When Fe6AlGaSi4 in P6/mmm is calculated with HISS (remark: doubtful: it includes the strain energy of another functional's geometry), the Fe3GaSi2–Fe3AlSi2 mixing energy (P6/mmm endmembers as reference) is -0.840 meV per atom.